Ti2V2O7 [P-1], (001) surface
functional: r2SCAN meta-GGA
surface formation energy: 1.20 J/m2

SrIn2Se4 [Fddd, orthorhombic], (121) slab
functional: r2SCAN meta-GGA
surface formation energy: 0.40 J/m2

LaVN3 [P1, triclinic], (001) slab
functional: r2SCAN meta-GGA
surface formation energy: 0.90 J/m2

Hf2TiN [Cmmm], (010) surface
functional: r2SCAN meta-GGA
surface formation energy: 2.38 J/m2

chalcopyrite CdSnP2 [I-42d], (001) surface
functional: r2SCAN meta-GGA
surface formation energy: 0.72 J/m2

YIr2Ga2 [P4/nmm], (100) surface
functional: r2SCAN meta-GGA
surface formation energy: 1.64 J/m2

delafossite CuRhO2 [R-3m, rhombohedral], (11-20) slab
functional: r2SCAN+U
surface formation energy: 1.60 J/m2

Sc2SiSe [Cmcm, orthorhombic], (010) slab
functional: r2SCAN meta-GGA
surface formation energy: 0.31 J/m2

Mg4GeN4 [P-1, triclinic], (010) slab
functional: r2SCAN meta-GGA
surface formation energy: 1.68 J/m2

W5N6 [P63/mcm, hexagonal], (11-20) slab
functional: r2SCAN+rVV10
surface formation energy: 3.16 J/m2

Ho2RuZn3 [R-3m, rhombohedral], (11-20) slab
functional: r2SCAN meta-GGA
surface formation energy: 1.46 J/m2

Cu2O3 [R-3c, rhombohedral], (11-23) slab
functional: r2SCAN+U
surface formation energy: 1.03 J/m2